At the transition-state theory on rev-vdW-DF2//r2SCAN+rVV10 level, MoCl5 adsorbed on a full inhibitor layer of dichlorodimethylsilane (bound by SiMe2Cl2 + H* → SiC2H6Cl* + HCl; 2.8 per nm²) on a-SiO2 (4.1 OH/nm²) (1.45 nm² supercell, gas pressure 10 Pa) (remark: not checked against measurements; one patch of a glass that a learned potential made; the slab has a lower form; with estimated vibrations) shows a log10 of the equilibrium fractional coverage by the intact molecule, ignoring reactions (400 °C) of -10.1.